| formula | system | theory | remark | enthalpy of reaction at 298 K [kJ mol⁻¹] |
|---|---|---|---|---|
| gas-phase reaction ZrCl₄ + CH₃SH → Zr(CH₃S)Cl₃ + HCl | - | PW6B95-D3(BJ)//ωB97X-D3(BJ) | the same calculation in ωB97M-V missed its lab check on transition metals' reaction enthalpies | 57.7 |
| the gas-phase reaction Hf(MeCp)2(CH3)2 + SiF(OH)(OSiH3)2 → Hf(OSiF(OSiH3)2)(MeCp)2(CH3) + CH4 | second reactant: a molecular model of a silanol beside a fluoride; surface modeled: silica | r2SCAN-D4//ωB97X-D3(BJ) | not checked against measurements | -218.8 |